DFT results

AFQMC on cohesion (with the RPA's size correction) gives NaHF2 (I4/mcm) an auxiliary-field QMC cohesive energy E_coh of 3.66 eV/atom and a correlation share of E_coh of 30 %.
DFT-HSE06 gives tetragonal Ti3Pt4Sb4 (I-42m) a calculated bandgap energy of 1.43 eV.
DFT-r2SCAN predicts that hexagonal LuHf2B6 (P6/mmm) has a D_calc of 10.75 g cm⁻³, a signed distance to the hull of all other phases (positive above) of -16 meV/atom, an atomisation energy per atom of 7.01 eV/atom and a density of states at the Fermi level of 0.15 per eV per atom.
DFT-r2SCAN gives tetragonal CaMnO4 (I4_1/amd) a cell volume per atom of 13.5 Å³/atom.
HSEsol gives monoclinic LaYCl3 (C2/m) a calculated smallest direct gap of 0.94 eV, a D_calc of 4.00 g cm⁻³ and a signed distance to the hull of all other phases (positive above) of 45 meV/atom.
DFT-r2SCAN gives tetragonal HfCoSiH (P4/nmm) a cell volume per atom of 11.1 Å³/atom.
r²SCAN+rVV10 gives orthorhombic ordered In0.75Ga0.25Br (Cmcm) a net magnetic moment μ of 0.00 Bohr magnetons per atom.
DFT-PBE predicts that hexagonal Sc2WB6 (P6_3/mmc) has a net magnetic moment μ of 0.00 Bohr magnetons per atom.
DFT-r2SCAN gives monoclinic TlTcCl4 (C2/m) a largest atomic magnetic moment of 1.47 μB, a magnetization of 0.00 T and an energy of the lowest non-ferromagnetic order relative to the ferromagnetic state of -2 meV per magnetic atom.
HSE06+D3 predicts that monoclinic Na2CuV2F14 (C2) has a calculated bandgap energy of 3.24 eV.
DFT-HSE06 gives orthorhombic Cs2ThAs2 (Ibam) a calculated smallest direct gap of 1.69 eV.
DFT-r2SCAN predicts that BaCuFeF7 (Cc) has a D_calc of 4.87 g cm⁻³, a signed distance to the hull of all other phases (positive above) of 12 meV/atom and an atomisation energy per atom of 4.55 eV/atom.
DFT-PBE gives DyRuB4 (Cmmm) a cell volume per atom of 10.2 Å³/atom.
r²SCAN+rVV10 predicts that orthorhombic BiNi3O6 (Cmcm) (remark: the magnetic order is undecided) has a largest atomic magnetic moment of 0.97 μB, a magnetization of 0.29 T and an energy of the lowest non-ferromagnetic order relative to the ferromagnetic state of 2 meV per magnetic atom.
r²SCAN+rVV10 predicts that monoclinic Mg3SnI4 (P2_1/m) has a cell volume per atom of 38.2 Å³/atom.
r²SCAN+rVV10 predicts that Mn6Ni16Si7 G-phase has a D_calc of 7.32 g cm⁻³, a signed distance to the hull of all other phases (positive above) of -31 meV/atom, an atomisation energy per atom of 5.11 eV/atom and a density of states at the Fermi level of 0.60 per eV per atom.